Computed values

## LiMg2In2 (R-3m), ISPIN = 1
r2SCAN results
theoretical density: 4.27 g/cc
atomisation energy per atom: 2.07 eV atom⁻¹
density of states at the Fermi energy: 0.40 per eV per atom